Calculated properties

## non-crystalline Ga-Zn oxide of metal composition Ga:Zn = 1:2, Ga atom (bonded to 5 O at 1.81 to 2.21 Å), defect-free, quenched sample 7
r2SCAN meta-GGA results
remark: such values missed their lab check; a learned potential made the glass
⁷¹Ga quadrupole coupling constant (C_Q): 24.1 MHz
quadrupole asymmetry parameter η: 0.22

## aluminum nitride, Ga-on-Al substitution next to a vacancy on the N sublattice, net spin 0 μB at charge -1 and 1 μB at charge -2, in a metastable form at charge -1
HISS results
remark: a lower electronic state was found; the carrier changes its orbital on the way; such barriers missed their lab check, and real ones can be far lower
Marcus-theory energy barrier to electron capture, initial charge -1: 0.00 eV

## non-crystalline In-Zn oxide of metal composition In:Zn = 2:1, In atom (bonded to 6 O at 2.05 to 2.50 Å), defect-free, quenched sample 5
HSE06 on r²SCAN geometries results
remark: such values missed their lab check, which had only other elements; a learned potential made the glass
¹¹⁵In quadrupole coupling C_Q (eQV_zz/h): 235 MHz

## a single Cr adatom on 4H-SiC(0001), with one H on each top Si atom
r²SCAN+rVV10 results
nearest-neighbor H distance at the saddle point of the minimum-barrier hop: 2.15 Å
transition-state height above the clean surface's topmost atom, for the lowest-barrier hop: 1.51 Å
Bader partial charge at the lowest-barrier hop's transition state: 0.19 e
abs(m$_s$) of the adatom from Hirshfeld partitioning, saddle point of the lowest-barrier hop: 5.48 μB

## bare W(110), C atom (bonded to H and 2 C, and to 2 W of the surface) of intact adsorbed tricarbonyl(1,3-cyclohexadiene)ruthenium, coverage 0.88 per nm²
r²SCAN ΔSCF on r²SCAN+rVV10 geometries results
remark: its lab check passed, but had no case like this; partly dissociated, with a bond stretched by over 18%
binding energy of the C 1s photoemission line (zero at the Fermi level, calibrated using one measured line): 284.43 eV

## reaction Pt(CH3)3(Cp)* → Pt(CH3)2(Cp)* + CH3* on Si-terminated PtSi(011) (axes b < a < c) precovered with 3.8 CH3 per nm², 1.58 nm² cell
r²SCAN+rVV10//rev-vdW-DF2 results
remark: the same calculation in rev-vdW-DF2 missed its lab check on clean surfaces' barriers; the saddle is mainly another motion than the bond's breaking
energy barrier for the surface reaction from the adsorbed initial state: 0.97 eV
E$_a$,app (from the gas-phase reactant): -0.96 eV

## zinc(II) oxide, Ag-on-Zn substitution next to a N-on-O substitution, charge -1, C3v symmetry
PBEsol at r²SCAN's lattice results
mean N–Zn distance (defect N to 3 Zn neighbours): 1.907 Å

## the reaction SiH3CH3* → CH3* + SiH3* on Si-terminated MnP-type RhSi(011) (axes b < a < c) precovered with 8.8 CH3 per nm², 1.58 nm² cell
harmonic transition-state theory on RPBE//rev-vdW-DF2 results
remark: the layer has a lower arrangement that the search missed; counts from the reactant's rearranged layer; the top may be too high, as its layer is in a higher form than the reactant's; the search may have missed a lower arrangement of the layer; only an estimate, as no saddle converged
log10 γ (reaction probability per gas-phase collision with the surface, no blocking by the layer, 300 °C): -42.4

## indium(III) phosphide, native P interstitial, charge 0, Cs symmetry, local vibrational mode: the 3rd highest of 3 found about its light atoms, mostly of atoms other than the defect's P, in a phonon gap
PBEsol at r²SCAN's lattice results
remark: its lab check passed, but had no case like this
harmonic vibrational frequency (64-site supercell, single k-point): 247 1/cm

## non-crystalline Hf$_2$Si$_2$O$_5$N$_2$, reaction Hf-N + H2 → Hf-H + H-N of one molecule with one Hf-N bond, at one 2.05 Å bond picked for a low product, with the attacked Hf bonded to 3 N and 3 O, and the leaving N to 1 Si and 2 Hf at angles of 116° and 130° to the bond
PBE0-D3(BJ) on r²SCAN+rVV10 geometries results
remark: the same calculation in r2SCAN+rVV10 missed its lab check on reaction energies; a learned potential made the glass; other bonds change too; the search is unsure in glasses with a metal; the attacked bond doesn't fully break
energy change on reaction, starting from the free gas and the gas-free glass (negative when favoured): -0.71 eV

## RuSi [Pm-3m], Co migration by the interstitial mechanism
r2SCAN meta-GGA results
Q$_{Bader}$(Co), lowest-energy state: -0.95 e
magnetic moment of Co in the lowest-energy state: 0 μB
ΔV$_{rel}$ (ground state): 20.0 Å³
nearest cobalt-silicon separation in the lowest-energy state: 2.03 Å
nearest cobalt-ruthenium separation in the lowest-energy state: 2.08 Å

## GaAs (110) surface, bare before adsorption, with 13.3 × 10¹⁴ F atoms/cm² adsorbed, removal of one surface atom as GaF3(g), 1.35 nm² cell
RPBE//r²SCAN+rVV10 results
remark: not checked against measurements; a rebuilt layer, which a real surface needn't reach; an upper bound
lowest-energy removal cost among the sites examined, any ligands taken off the surface: 0.60 eV

## the gas-phase ion-pair formation e⁻ + PCl2(OSiMe3) → PCl2⁻ + OSiMe3⁺ (rearranged) + e⁻
CCSD(T)//ωB97X-D3(BJ) results
remark: not checked against measurements
thermodynamic energy threshold E$_{thr}$ at 0 K: 8.86 eV

## bulk SiGe (F-43m) in which 1.56% of the germanium sites are occupied by selenium (impurity density 3.7×10²⁰ cm⁻³), ordered alloy, periodic array of neutral dopants, at the undoped r2SCAN lattice, no spin-orbit coupling
LAK on r²SCAN geometries results
remark: not checked against measurements; its carriers are neither clearly free nor bound
calculated mean energy of the in-gap impurity band above the valence band maximum: 0.95 eV
calculated bottom of the impurity band in the band gap, measured from the valence band maximum: 0.61 eV
calculated upper edge of the in-gap impurity band relative to the VBM: 1.05 eV
filling fraction of the dopant-induced band in the gap: 97 %
degree of localisation on Se of the impurity band in the gap: 14 %
combined contribution of the sites adjacent to the Se dopant to the in-gap defect band: 37 %

## bare Re(0001), ordered monolayer of the carboxylic acid C13H26O2 (R-COOH → RCOO* + ½ H2, R = dodecyl), 3.81 molecules per nm², 1 per cell
rev-vdW-DF2 results
remark: not checked against measurements
ΔE$_{rxn}$ per molecule (vs uncoated surface + gas, negative if favourable): -2.38 eV
reaction energy per unit area relative to the uncoated surface and gas-phase molecules (negative = favorable): -9.1 eV/nm²
work function of the surface without the monolayer: 5.27 eV

## germanium [Fd$\bar{3}$m], interstitial Na at the perfect screw dislocation, Burgers vector 1/2⟨110⟩, line along ⟨110⟩, core structure: glide set, reconstructed with a double period, one defect per 16.1 Å of line
r2SCAN meta-GGA results
nearest-neighbor distance of Na at the dislocation core, charge state +1: 2.85 Å
Löwdin atomic charge of Na at the dislocation core (defect charge state +1): 0.75 e
distance of the lowest-energy site from the dislocation core centre, charge state +1: 1.5 Å
percentage excess in Voronoi volume, in the pristine core, at its preferred site in charge state +1: 5.4 %

## the reaction Al(C2H5)(Cp)* → Al(C2H5)* + (Cp)* on Al-terminated Ni2Al3(10-11)
optB88-vdW//rev-vdW-DF2 results
remark: the same calculation in rev-vdW-DF2 missed its lab check; an adsorbate's ring lies on the surface, and has nearly left its metal; the saddle has no imaginary mode on a rigid slab
energy barrier for the surface reaction from the adsorbed initial state: 0.00 eV

## clean bixbyite-type In$_2$O$_3$(111), etch step *InF2 + HF(g) → *InF2-F + H (on 1 O), where F is shared with In and In (HF splitting its H-F bond; once the site has reacted with 2 HF), 1.78 nm² cell
rev-vdW-DF2//r²SCAN+rVV10 results
remark: not checked against measurements; a lower path may exist
activation barrier relative to the adsorbed reactants: 1.46 eV
transition-state energy relative to the separated reactants: 0.42 eV
ΔE‡_rev: 0.45 eV

## bare RuO2(110), ordered monolayer of the sulfonic acid C8H18O3S (R-SO3H → RSO3* + H*, R = octyl, H* on a surface anion)
r²SCAN+rVV10 on rev-vdW-DF2 geometries results
remark: this kind of calculation missed its lab check; r2SCAN+rVV10's magnetism here may be an artefact; at one density or more, not every molecule is bonded to the surface; at one density or more, protons moved, so the layer isn't quite the equation's product; at one density or more, without spin, though the layer may be magnetic
coverage Γ of lowest E per molecule (tested at 2.55, 3.4 and 5.1): 2.55 molecules/nm²

## decomposition step of surface-bound cyclic C(CH$_3$)CH(O)CHCCH to cyclic C(CH$_3$)CCCHCH(O) plus adsorbed H on Ir(100)
RPBE//rev-vdW-DF2 results
energy barrier for the surface reaction from the adsorbed initial state: 0.51 eV

## α-cristobalite SiO$_2$(101) with a single-silanol density of 4.9 nm⁻², reaction O-SiH3* + MeOH → O-SiH2(OMe)* + H2 (co-reactant's ligand exchange; following O-H* + SiH3(NiPr2) → O-SiH3* + HNiPr2; the grafted Si is bonded to one O of the surface), 1.63 nm² cell
r²SCAN+rVV10 results
remark: charges from the smooth valence density
net Bader charge of the reacting Si at the TS: 2.91 e

## wurtzite Ga$_{0.67}$Sc$_{0.33}$N(0001) capacitor with Hf(0001) electrodes under short-circuit boundary conditions, 8 cation planes thick, ordered alloy with zigzag chains of the rarer cation, hcp Hf strained to fit the film, single domain
RPBE on r²SCAN+rVV10 geometries results
remark: the same calculation in HSE06 missed its lab check; an interface reacted; rough, as the potential in the film isn't linear
electron injection barrier at the electrode from which the polarization points away: 0.75 eV
n-type SBH (polarization into the interface): 1.14 eV
hole injection barrier at the electrode from which the polarization points away: 2.37 eV
hole barrier Φ$_h$ at the interface with positive bound polarization charge: 1.98 eV

## amorphous indium gallium zinc oxide with an atomic ratio of In:Ga:Zn = 3:2:1, In atom (bonded to 5 O and 1 H; to 6 O without the defect; 1.96 Å from the defect) at an O vacancy holding one H (charge +1; as H on metal; the missing O was bonded to 1 In, 2 Ga and 1 Zn; nearest metals Ga at 1.8 Å, In at 2.0 Å, Ga at 2.6 Å, Zn at 3.1 Å and Ga at 3.2 Å)
r2SCAN meta-GGA results
remark: not checked against measurements; a learned potential made the glass; without the cell's charged background, about 0.2 eV higher per unit of positive charge; with the core hole its sign may differ
In 1s XPS binding energy shift (initial-state approximation) referenced to the mean of all In sites in the defect-free film: 0.42 eV
In 1s binding energy shift without final-state effects, relative to the same atom in the absence of the defect: 0.45 eV

## corundum (aluminum oxide), C-on-O substitution next to a Si-on-Al substitution, charge +1, spin 1, about C1 symmetry
DD-PBE0 on HSE06 geometries results
remark: such values missed their lab check; not corrected for spin contamination
D$_{SS}$: 21992 MHz
absolute value of the rhombic ZFS parameter E (spin-spin part): 176 MHz

## non-crystalline Ga-Zn oxide of metal composition Ga:Zn = 2:1, O atom (bonded to 2 Ga and 2 Zn; 2.80 Å from the defect) at an O vacancy (charge 0; the missing O was bonded to 2 Ga and 1 Zn; nearest metals Ga at 1.4 Å, Ga at 1.5 Å, Zn at 2.1 Å, Zn at 3.1 Å and Ga at 3.1 Å)
HSE06 on r²SCAN geometries results
remark: such values missed their lab check; a learned potential made the glass; the sign means little, as η is near 1
¹⁷O QCC (C_Q): -3.79 MHz

## amorphous In-Ga-Zn oxide (In:Ga:Zn = 2:3:1), O atom (bonded to 2 In and 2 Ga; 3.83 Å from the defect) at interstitial H (charge +1; as a hydroxyl; nearest metals Ga at 2.4 Å, Ga at 2.6 Å, In at 2.7 Å, Ga at 2.8 Å and Ga at 3.0 Å)
r2SCAN meta-GGA results
remark: not checked against measurements; a learned potential made the glass; without the cell's charged background, about 0.2 eV higher per unit of positive charge; with the core hole its sign may differ
O 1s XPS binding energy shift (initial-state approximation) referenced to the mean of all O sites in the defect-free film: 0.23 eV
O 1s binding energy shift without final-state effects, relative to the same atom in the absence of the defect: 0.01 eV

## clean, fully strained Si$_{0.5}$Ge$_{0.5}$(001)-2×1, lattice-matched in plane to Si (strain −2.0%), reaction BH3(g) → BH2* + H* (dissociative adsorption; BH2 goes to the Ge atom and H to the Si atom) at the two atoms of one dimer (bare Si and bare Ge), 2.36 nm² cell
rev-vdW-DF2//r²SCAN+rVV10 results
remark: r2SCAN+rVV10 missed its lab check on barriers; one random arrangement of the alloy; other bonds change too
backward reaction barrier: 0.24 eV

## ordered Ga$_{0.25}$Al$_{0.75}$P [P$\bar{4}$3m], Pb-on-Al substitution, an ordered alloy, with the pure elements as reservoirs
r²SCAN with HSE06 band edges results
remark: not checked against measurements
defect formation enthalpy with the Fermi energy at midgap: 2.30 eV
energetically most favorable charge state, Fermi level halfway between VBM and CBM: 1 e

## H-saturated Si(100)-2×1 (two H per dimer, one on each Si), reaction Si-H* + Cu(hfac)(vtms) → Si-Cu(vtms)* + Hhfac (ligand exchange on a hydrogen-ended surface; vtms = vinyltrimethylsilane), 1.18 nm² cell
r²SCAN+rVV10 results
Δμ$_⊥$ per cell after the step vs. the surface before it (positive outward, any gas product removed): 0.71 e Å

## non-crystalline Ga-Zn oxide of metal composition Ga:Zn = 1:1, O atom (bonded to 3 Ga at 1.83 to 1.93 Å), defect-free, quenched sample 7
r2SCAN meta-GGA results
remark: such values missed their lab check; a learned potential made the glass
¹⁷O QCC (C_Q): 5.74 MHz
quadrupole asymmetry parameter η: 0.30

## Ti$_2$CN [I4$_1$/amd], Sn-on-N substitution, an ordered alloy
r2SCAN meta-GGA results
remark: not checked against measurements
solution energy of Sn relative to bulk Sn and N$_2$: 10.45 eV

## amorphous indium gallium zinc oxide with an atomic ratio of In:Ga:Zn = 1:2:1, O atom (bonded to 1 In, 1 Ga and 1 Zn; 3.92 Å from the defect) at interstitial H (charge +1; as a hydroxyl; nearest metals Ga at 2.4 Å, Ga at 2.8 Å, Ga at 2.8 Å, Zn at 2.8 Å and Ga at 2.9 Å)
r2SCAN meta-GGA results
remark: such values missed their lab check; a learned potential made the glass; includes a lasting rearrangement of the glass
¹⁷O QCC (C_Q): 4.57 MHz
quadrupole asymmetry parameter η: 0.27